## gaseous NiF(iPr-amd)⁺, quartet, cation of: (N,N'-diisopropylacetamidinato)fluoronickel
ωB97X-D3(BJ) results
remark: a ground state's spin is unsure
zero-point energy: 6.721 eV